DFT results

We ran DFT-r2SCAN on Fe₃CoGa (R-3m) and found that its ρ_calc is 8.33 g cm⁻³, its E_compound − E_competing phases is 38 meV per atom, its atomization energy per atom is 4.45 eV/atom and its DOS at EF is 0.58 per eV per atom.

We ran DFT-r2SCAN on Ni₃RhAl₄ (P4/mmm) and found that its calculated band gap is 0.00 eV.

We ran DFT-HSE06 on PbTi9O20 (C2/m) and found that its calculated E_gap with SO coupling is 3.12 eV.

We ran r²SCANh on Zn16Ti7SiO32 (C2) and found that its calculated band gap is 3.73 eV.

We ran DFT-r2SCAN on LiPd (P-6m2) and found that its G-modulus is 36 GPa and its Young's modulus is 94 GPa.

We ran r²SCAN+U on Sr₁₅Ni₁₆NbO₄₈ (P1) and found that its E_form is -1.85 eV/atom.

When Zr₄O (R-3) is calculated with r²SCAN+rVV10, the ρ_calc is 6.67 g cm⁻³, the E_compound − E_competing phases is 0 meV per atom, the atomization energy per atom is 6.60 eV/atom and the DOS at EF is 0.34 per eV per atom.

When a P interstitial defect in Gd₃Al₅O₁₂ garnet is calculated with DFT-r2SCAN (remark: with the framework broken), the binding energy of a single interstitial P atom is -7.79 eV.

When Sc₂SbS (Pnma) is calculated with r²SCAN+rVV10, the incompressibility is 85 GPa.

When Sr₄Hf₃SnO₁₂ (P-1) is calculated with DFT-r2SCAN, the G-modulus is 94 GPa and the Young's modulus is 237 GPa.

When pyrochlore gadolinium hafnate is calculated with DFT-r2SCAN, the maximum on-site magnetic moment is 6.86 μB, the spontaneous magnetization is 0.00 T and the energy by which FM order is favored over the best competing order is -2 meV per magnetic atom.

When actinium (Fm-3m) is calculated with DFT-r2SCAN, the E_form is 0.00 eV/atom.